DFT results

gas-phase ion-pair formation e⁻ + IrCp(C2Me2)(CO) → IrCp(CO)⁻ + MeC≡CMe⁺ + e⁻, C2Me2: 2-butyne / B2GP-PLYP-D3(BJ)//ωB97X-D3(BJ) (remark: not checked against measurements) / thermodynamic threshold energy at 0 K: 10.35 eV
bare Pt(111), MoCl5 adsorbed on a full inhibitor layer of bis(dimethylamino)dimethylsilane (bound by SiMe2(NMe2)2 → SiC6H17N2* + ½ H2; 1.2 per nm²), less one molecule per cell,, 1.67 nm² cell, gas at 10 Pa / transition-state theory on optB88-vdW//r²SCAN+rVV10 (remark: not checked against measurements; its electronic state is in doubt; with estimated vibrations) / log10 of the equilibrium site occupancy (fraction of sites) by the intact molecule at 400 °C, neglecting reactions: 0.0
Si–N bond-breaking reaction between HF2⁻ and a cluster mimicking silicon nitride (SiF3-NHSi(OH)3) under aqueous conditions, 3 further explicit waters, etchant at 1 mol/L, associative path / ωB97M-V/SMD//B3LYP-D4 (remark: this method missed its lab check; the vibrations don't confirm a saddle) / electronic energy of TS1 (Si–F bond formation and H transfer) relative to the separated reactants: -47.1 kJ/mol
tungsten disilicide in No. 139, C11b structure, uniaxial [100] tension superimposed on a constant hydrostatic tensile stress of 2 GPa, other stress components relaxed, stress and strain relative to the hydrostatic state / r²SCAN (remark: past the first instability in r2SCAN) / frequency of the softest non-translational phonon mode in a small supercell under 15% tensile strain (negative values denote imaginary modes): -2.07 THz
solid V(NMe2)4, molecular crystal, space group P-1, 4 formula units per primitive cell / PBE0-D4//rev-vdW-DF2 (remark: the same calculation in rev-vdW-DF2 missed its lab check on differences between like compounds) / electronic energy change on sublimation (no vibrational terms): 73.7 kJ/mol / sublimation enthalpy ΔH$_{sub}$ at 298 K: 69.5 kJ/mol / DFT-D4 dispersion term in the electronic sublimation energy: 85.7 kJ/mol
the reaction cyclo[CH2CHCHCHCHCH]* → C6H6* + H* on Ir(111) / RPBE//rev-vdW-DF2 / activation barrier relative to the adsorbed reactant: 0.55 eV
dissociative electron capture by gaseous HfCl$_2$(NH$_3$) to give HfCl(NH$_3$)⁻ and atomic chlorine / PBE0-D3(BJ)//ωB97X-D3(BJ) (remark: not checked against measurements; a ground state's spin is unsure) / thermodynamic threshold energy at 0 K: 4.71 eV
gas-phase dissociation Al(OEt)2 → Al(OEt) + OEt / B2GP-PLYP-D3(BJ)//ωB97X-D3(BJ) (remark: not checked against measurements; a structure keeps a stray imaginary mode) / BDE(0 K): 2.75 eV
transition state in the aqueous cleavage of the Si-N bond of Si(OH)2-NH in the ring Si(OH)2NH(SiH2NH) (a cluster model of silicon nitride) by HF, 3 further explicit waters, etchant at 1 mol/L, direct path with no adduct; at this point: Si-F forms and Si-N breaks / B3LYP-D4/C-PCM / length of the Si–N bond to the leaving group: 1.863 angstrom / abs(ν$_{imag}$): 147 cm^-1 / silicon–fluorine separation along the forming bond: 2.320 angstrom / ∠(forming bond, bond to LG): 78 °
amorphous Si3N4 with 4.3 NH2 and 4.3 NH per nm², reaction ethanedithiol → C2H5S2* + H* (by S-H scission, opening one of the surface's Si-N bonds; ethanedithiol = 1,2-ethanedithiol), 1.16 nm² cell / rev-vdW-DF2//r²SCAN+rVV10 (remark: not checked against measurements; its edge-sharing tetrahedra may be unusually reactive; one patch of a glass that a learned potential made; the slab has a lower form) / reaction energy from the separated reactants to the adsorbed products: -0.66 eV
lanthanum-doped wurtzite AlN (16.7% of cation sites), (0001) film, in-plane biaxial strain +1%, a single quasi-random Al$_{40}$La$_8$N$_{48}$ configuration / GGA-PBEsol (remark: the same calculation in r2SCAN+rVV10 missed its lab check) / electromechanical coupling coefficient k_t²: 6.2 %
dissociation of SiI$_3$N(C(CH$_3$)(NCH$_3$))(CH$_3$)* into Me-amd* and SiI$_3$* on Si-terminated CoSi$_2$(111), Me-amd: N,N'-dimethylacetamidinate / harmonic transition-state theory on optB88-vdW//rev-vdW-DF2 (remark: the same calculation in rev-vdW-DF2 missed its lab check on barriers; a lower, chelated state may have been missed; only an estimate, as no saddle converged) / log10 of the forward rate constant in s⁻¹ at 200 °C: 6.8 / log10 of the forward rate constant in s⁻¹ at 300 °C: 7.8 / log10 of the forward rate constant in s⁻¹ at 400 °C: 8.5
4H-silicon carbide in No. 186, titanium substituting for silicon (Ti$_{\mathrm{Si}}$), polytype 4H, quasicubic silicon lattice site, 1×10^20 charge-neutral defects per cm³ / HSE06 (partly with r²SCAN force constants) + T-matrix and Boltzmann transport (remark: the same calculation in r2SCAN missed its lab check; from a small supercell, whose images affect the defect strongly) / average rate of phonon scattering by defects at 2 THz from bond-stiffness changes alone: 0.17 ns⁻¹ / average rate of phonon scattering by defects at 3 THz from bond-stiffness changes alone: 0.85 ns⁻¹ / average rate of phonon scattering by defects at 4 THz from bond-stiffness changes alone: 2.9 ns⁻¹ / average rate of phonon scattering by defects at 6 THz from bond-stiffness changes alone: 24 ns⁻¹ / average rate of phonon scattering by defects at 8 THz from bond-stiffness changes alone: 100 ns⁻¹ / average rate of phonon scattering by defects at 12 THz from bond-stiffness changes alone: 29 ns⁻¹
fluorine-terminated (0001) surface of α-quartz SiO$_2$ (9.7 F atoms per nm²), etch step (*O)SiF3 + FNO(g) → *ONO + SiF4(g) (FNO breaking the last Si-O back bond; once the site has reacted with 1 HF), simulation cell of 1.44 nm² / HSE06-D3(BJ)//r²SCAN+rVV10 with a ωB97M-V cluster correction (remark: not checked against measurements) / E$_{ads}$ of the reactant (negative if bound): -0.14 eV / relative energy of the separated products (separated reactants = 0): -0.01 eV / energy of reaction from infinitely separated reactants to surface-bound products prior to desorption: -0.23 eV / desorption energy of the gas-phase product: 0.22 eV
first transition state in the aqueous cleavage of the Zr-O bond of Zr(OH)3-OZr(OH)3 (a cluster model of ZrO2) by HF2⁻ with NH4⁺, 3 further explicit waters, etchant at 1 mol/L, its parts already together, a path on which the metal first binds the new group; at this point: Zr-F forms / ωB97M-V/SMD//B3LYP-D4 / Zr(central)–O(leaving) Wiberg index: 0.95 / partial charge on the central Zr from IAO population analysis: 1.76 e / IAO charge on the leaving O: -0.83 e / Wiberg bond index of the forming Zr–F bond: 0.08
elementary step CH$_3$CH* + O* → CH$_3$C* + OH* on Ru(10$\bar{1}$1) / rev-vdW-DF2 (remark: not checked against measurements) / reaction energy relative to isolated adsorbed species, without coadsorbate interactions: -0.34 eV
H$_2$SO$_4$-assisted Si-O hydrolysis step in aqueous etching of SiO$_2$ (modeled by the SiF$_3$-OSi(OH)$_3$ cluster), extra explicit H2O: 3, etchant: 1 mol/L, preassociated, mechanism: associative / B3LYP-D4/C-PCM (remark: this method missed its lab check) / free energy rise between the two structures that determine the ωB97M-V barrier (25 °C): 41.3 kJ/mol
HfSi2 in Cmcm, Si on Hf's site / PBEsol + dilute-defect thermodynamics with r²SCAN vibrations (remark: not checked against measurements) / log10 of the equilibrium defect site fraction (per lattice site) at 400 °C, on-stoichiometry: -11.7 / log₁₀ of the thermal-equilibrium defect concentration per lattice site at 400 °C for an 0.2 at.% Hf excess: -25.1 / log₁₀ of the thermal-equilibrium defect concentration per lattice site at 400 °C for an 0.2 at.% Si excess: -5.0
amorphous InGaZnO$_4$, O atom (of a hydroxyl; neighbours Zn at 2.00 Å (which has 4 O), In at 2.17 Å (5 O); H at 0.970 Å; 0.97 Å from the defect) at interstitial H (charge +1; as a hydroxyl; nearest metals Zn at 2.4 Å, Ga at 2.5 Å, In at 2.8 Å, In at 2.9 Å and Zn at 2.9 Å), 1 eV line broadening, absolute energy scale set by the measured peak of ZnO / r²SCAN with a full core hole (remark: not checked against measurements; a learned potential made the glass; includes a lasting rearrangement of the glass) / oxygen K-edge photoabsorption cross section at peak 1 of 2: 1.23 Mb / X-ray absorption cross-section σ at the 2nd of 2 O K-edge peaks: 0.50 Mb
gas-phase dissociative ionization e⁻ + Al(CH2Ph)Cl2 → Al(CH2Ph)Cl + Cl⁺ + 2 e⁻ / ωB97M-V//ωB97X-D3(BJ) (remark: not checked against measurements) / thermodynamic threshold energy at 0 K: 18.12 eV
a-Ga-Zn-O (cation ratio Ga:Zn = 1:1), H atom (neighbours Zn at 1.60 Å (which has 3 O), Zn at 1.86 Å (4 O); nearest O at 2.40 and 2.50 Å) at interstitial H (charge -1; as H on metal; nearest metals Zn at 1.6 Å, Zn at 1.9 Å, Ga at 2.2 Å, Ga at 3.0 Å and Ga at 3.1 Å) / HSE06 on r²SCAN geometries (remark: such values missed their lab check, which had only other elements; a learned potential made the glass; usually not the lowest form at this charge) / electric quadrupole coupling constant C_Q of the ²H nucleus: 0.062 MHz / asymmetry parameter η of the electric field gradient tensor: 0.23
a-HfO$_2$ (6.7 OH/nm²), reaction CH3S* + H* → MeSH at a full inhibitor layer of methanethiol (bound by MeSH + OH* → CH3S* + H2O; 3.3 per nm²), A = 1.19 nm² per cell / r²SCAN+rVV10 (remark: this method missed its lab check on layers' densities and losses; one patch of a glass that a learned potential made) / energy of reaction to the adsorbed products: 0.80 eV / ΔE$_{rxn}$ (separated products): 2.21 eV / product desorption energy: 1.41 eV
platinum silicide in No. 62, antisite platinum on the silicon sublattice (Pt$_{\mathrm{Si}}$) / r²SCAN + defect scattering theory (remark: not checked against measurements; the crystal distorts easily, so it may depend on the cell) / isotropic average of the dilute-limit defect resistivity per at.%: 18.7 μΩ cm per at.%
one Mo atom on a substrate-free 1T-HfS$_2$ single layer with an isolated S vacancy in the upper atomic plane of S, adsorbed from above / r²SCAN+rVV10 / q$_{Bader}$(Mo): 0.10 e / μ_Mo (Hirshfeld): 0.00 μB / M$_{tot}$: 0 μB / r$_{min}$(Mo–S): 2.36 angstrom / r$_{min}$(Mo–Hf): 2.77 angstrom